Simulation summary

r²SCAN gives the bound O–vacancy pair, with the vacancy on the C site, in Ti3SiC2 (P6_3/mmc, hexagonal) (O next to 6 Ti, including the vacancy's formation, O taken from H2O with release of H2, removed C referred to the pure element) (remark: not checked against measurements) a solution energy without ZPE correction of -0.99 eV and a zero-point-corrected energy of solution ΔE_sol of -1.21 eV.